an O vacancy in amorphous In-Ga-Zn oxide (In:Ga:Zn = 1:4:1), 174-atom sample no. 4, Fermi level at the conduction band minimum, against ½O2
functional: DD-PBE0
remark: a learned potential made the glass; not checked against measurements
lowest formation energy plus long-range migration barrier (charge +2): 5.03 eV

interstitial H in amorphous In-Ga-Zn oxide (In:Ga:Zn = 3:1:2), 168-atom sample no. 5, Fermi level at the conduction band minimum, against ½H2
functional: HISS
remark: a learned potential made the glass; the activation energy is too high, to judge by measurements
lowest formation energy plus long-range migration barrier (charge +1): 0.49 eV

O-vacancy defect in an a-In-Ga-O film composition of In:Ga = 1:1 (atomic), number of atoms: 180, sample index: 1, Fermi level: CBM, reference: ½O₂
functional: r2SCAN
remark: a learned potential made the glass; not checked against measurements
lowest formation energy plus long-range migration barrier (charge +2): 2.94 eV

amorphous Ga₂O₃ containing an H_i defect, number of atoms: 180, sample index: 1, Fermi level: CBM, reference: ½H₂
functional: HSE06
remark: a learned potential made the glass; the activation energy is too high, to judge by measurements
lowest formation energy plus long-range migration barrier (charge +1): 1.27 eV